DFT results

monolayer GaS on As(01-12) by r2SCAN+rVV10 with HSE06 band edges (remark: this method failed a lab check: a barrier's change between two contacts, against spectra) -> Schottky barrier to the conduction band 0.911 eV, Schottky barrier to the valence band 2.363 eV
Al- or In-site Sc at the In0.5Al0.5As-on-InP(001) interface, incorporated dose: 1.43x10^14 at/cm2 by HSE -> segregation energy from bulk InP -0.01 eV, segregation energy from bulk In0.5Al0.5As -0.21 eV, site-energy difference ΔE (In0.5Al0.5As interior − InP interior) 0.20 eV, change in the band offsets of In0.5Al0.5As relative to InP 0.00 eV
P6/mmm SrPd5(11-21) on R-3 MgPdF6(01-12) by r2SCAN+rVV10 (remark: this method failed a lab check: work of separation) -> work per unit area to separate the interface into two free surfaces 2.85 J/m2
Au(111) bonded to ZnO(11−20) by r2SCAN+rVV10 (remark: this method failed a lab check: a work of adhesion's change between two substrates) -> reversible work per unit area to separate the interface into two free surfaces 0.98 J/m2, W_adh (upper limit 2 × metal surface energy) 0.98 J/m2, equilibrium contact angle 102 deg
I-42d CuInSe2(101) on P2/c InTaO4(010) by r2SCAN+rVV10 -> work per unit area to separate the interface into two free surfaces 0.68 J/m2, shortest distance across the interface 2.14 Å, interface dipole 0.84 eV
cubic CdSe(110)/hexagonal BeO(11-20) heterointerface by r2SCAN+rVV10 with HSE06 band edges -> valence band step from BeO to CdSe 2.43 eV, conduction band step from BeO to CdSe -5.77 eV
orthorhombic CaBr2(010)/cubic perovskite RbCaF3(100) heterointerface by r2SCAN+rVV10 with HSE06 band edges -> valence band step from RbCaF3 to CaBr2 4.14 eV, conduction band step from RbCaF3 to CaBr2 1.31 eV
MoSi2(110)/Si(001), H interstitial at the interface, incorporated dose: 1.12x10^14 at/cm2 by HSE (remark: an idealized interface; the same calculation in r2SCAN failed its lab check) -> n-type SBH 0.79 eV, hole barrier height 0.36 eV
VNi3/AlGaN2(10-10) interface by r²SCAN -> interfacial energy 1.94 J/m2
Amm2 BaTiO3(100) on Pnnm Bi2O2S(011) by r2SCAN+rVV10 -> work per unit area to separate the interface into two free surfaces 1.13 J/m2, shortest distance across the interface 1.88 Å, interface dipole 1.57 eV
NiP/Si(110) interface by r²SCAN -> interfacial energy 0.99 J/m2
orthorhombic RuSb2(101)/tetragonal K2PdCl4(001) heterointerface by r2SCAN+rVV10 with HSE06 band edges -> valence band step from K2PdCl4 to RuSb2 2.31 eV, conduction band step from K2PdCl4 to RuSb2 -0.22 eV
chalcopyrite AgAlTe2(103)/tetragonal AgInSe2(103) heterointerface, lattice match 3 by HSE (remark: not checked against measurements) -> valence band step from AgInSe2 to AgAlTe2 0.44 eV, conduction band step from AgInSe2 to AgAlTe2 1.51 eV
tetragonal Pd4S(100)/monoclinic AlGa3N4(010) [wurtzite (11-20)] by r2SCAN+rVV10 (remark: this method failed a lab check: work of separation) -> work per unit area to separate the interface into two free surfaces 2.49 J/m2
trigonal MgO2H2(0001)/cubic MnSe(100) by r2SCAN+rVV10 -> work per unit area to separate the interface into two free surfaces 0.31 J/m2, shortest distance across the interface 2.66 Å, interface dipole -0.34 eV
CuZn/6H-SiC(000-1) interface by r²SCAN -> interfacial energy 2.31 J/m2
cubic InSb(110)/cubic HfPdSn(110) by r2SCAN+rVV10 -> work per unit area to separate the interface into two free surfaces 2.17 J/m2, shortest distance across the interface 2.68 Å, interface dipole -0.37 eV
crystalline TiN deposited on a-Al2O3 by r²SCAN (remark: a learned potential made the glass) -> work function of the separated electrode 2.748 eV, W_sep (unrelaxed) 1.330 J/m2
cubic Ge(111)/orthorhombic YF3(101) heterointerface by r2SCAN+rVV10 with HSE06 band edges -> valence band step from YF3 to Ge 6.79 eV, conduction band step from YF3 to Ge -2.85 eV
W3In deposited on a-Al2O3 by r²SCAN (remark: a learned potential made the glass; this method failed a lab check: effective work function on HfO₂) -> effective work function (EWF) 4.133 eV
hexagonal WC(10-10)/tetragonal CdZnTe2(001) [zincblende (100)] by r2SCAN+rVV10 -> shortest distance across the interface 2.15 Å, interface dipole 0.90 eV
ZrVSi/InAlAs2(110) interface by r²SCAN -> interfacial energy 0.95 J/m2
B35 CoSn(10-10)/tetragonal AlGaAs2(001) [zincblende (100)] by r2SCAN+rVV10 -> shortest distance across the interface 2.36 Å, interface dipole -0.29 eV
cubic Fe(111)/monoclinic V2O5(001) by r2SCAN+rVV10 (remark: this method failed a lab check: work of separation) -> work per unit area to separate the interface into two free surfaces 2.70 J/m2
rhombohedral ZnGeO3(0001)/cubic PbS(111) by r2SCAN+rVV10 -> work per unit area to separate the interface into two free surfaces 0.54 J/m2, shortest distance across the interface 2.33 Å, interface dipole 0.20 eV
R-3c Ga2O3(10-11) on C2/c MgGeO3(110) by r2SCAN+rVV10 -> work per unit area to separate the interface into two free surfaces 1.28 J/m2, shortest distance across the interface 1.86 Å, interface dipole 0.79 eV
interstitial Br at the Ge/Si0.25Ge0.75(001) interface, incorporated dose: 1.59x10^14 at/cm2 by HSE (remark: the alloy is an ordered stand-in) -> segregation energy from bulk Si0.25Ge0.75 -0.14 eV
monolayer HfSe2 on Au(111) by r2SCAN+rVV10 -> Wad (unrelaxed) 0.556 J/m2, interfacial spacing 2.885 Å, contact work function 5.322 eV, vacuum level (VL) shift due to the added sheet -0.376 eV
TaS2–PbI2 monolayer interface by r2SCAN+rVV10 -> Wad (unrelaxed) 0.205 J/m2, interfacial spacing 3.476 Å, contact work function 6.114 eV, vacuum level (VL) shift due to the added sheet -0.183 eV
MoTe2 on PtSeS by r2SCAN+rVV10 with HSE06 band edges -> conduction band step from PtSeS to MoTe2 0.698 eV
CdS–MgS1−xSex (x = 0.6875) heterointerface, coherently strained to (001)-oriented InP by HSE06 + spin-orbit coupling -> conduction band step from CdS to MgS0.3125Se0.6875 1.272 eV, valence band step from MgS0.3125Se0.6875 to CdS 0.290 eV, calculated band gap Eg of CdS 2.092 eV, calculated band gap Eg of MgS0.3125Se0.6875 3.653 eV
ZrBi/ZnO(0001) interface by r2SCAN with HSE06 band edges (remark: this method failed its lab check) -> Schottky barrier to the conduction band -0.97 eV, Schottky barrier to the valence band 3.47 eV